Mobile holes (h⁺) in Mg1 O16 W4 Zn3 (space group P2, monoclinic) was studied in r²SCAN + spin-orbit coupling, where its highest power factor over relaxation time (300 K) equals 17 ×10¹⁰ W/(m K² s), its highest power factor over relaxation time (600 K) equals 22 ×10¹⁰ W/(m K² s) and its highest power factor over relaxation time (900 K) equals 22 ×10¹⁰ W/(m K² s).